First-principles data

At the r2SCAN meta-GGA level, an interstitial I atom in tungsten (W) (space group Pm-3n) (in equilibrium with HI and H2 at 1 bar each, compound phases excluded) (remark: not checked against measurements; the small cell strains the interstitial, raising its energy) shows a base-10 logarithm of the solid solubility of iodine at 100 °C in atoms per matrix atom of -170.4, a base-10 logarithm of the solid solubility of iodine at 400 °C in atoms per matrix atom of -96.8 and a base-10 logarithm of the solid solubility of iodine at 800 °C in atoms per matrix atom of -62.6.

At the r2SCAN meta-GGA level, the H-Mn pair (H_{i}–Mn_{Ga}) in gallium nitride (GaN) (net spin moment: 4 μB for charge +1, 5 μB for charge 0) (remark: such barriers missed their lab check, and real ones can be far lower) shows a classical thermal barrier for electron capture from the 1D configuration-coordinate model, starting charge state +1 of 0.24 eV, a Marcus electron-capture barrier, q = +1 of 0.26 eV and a hole capture barrier from Marcus theory (initial charge state 0) of 0.04 eV.

At the r2SCAN meta-GGA level, a S monovacancy in zinc-blende ZnS (net spin moment: 1 μB for charge -1, 0 μB for charge -2) (remark: such barriers missed their lab check, and real ones can be far lower) shows a classical thermal barrier for electron capture from the 1D configuration-coordinate model, starting charge state -1 of 0.07 eV, a Marcus electron-capture barrier, q = -1 of 0.06 eV and a hole capture barrier from Marcus theory (initial charge state -2) of 1.95 eV.

At the r2SCAN meta-GGA level, Si dangling bond back-bonded to two Si and one O near the interface of the Al2O3/SiO2/Si(001) stack (0.5 Å into the Si from interface 1, the upper (001) face of Si against SiO2, total charge 0, reaction: Si• + H2 → Si-H + H) (remark: one path at one site in one model; the released atom ends up bonded, not free; the same calculation in HSE06 missed its lab check) shows an initial-state energy, EIS, with the lone neutral dangling bond and H2 in the gas phase as the energy zero of 0.19 eV, an energy of the transition state with respect to the neutral dangling bond plus free H2 of 1.02 eV and an energy change from the isolated neutral dangling bond and gaseous H2 to the final state of 0.25 eV.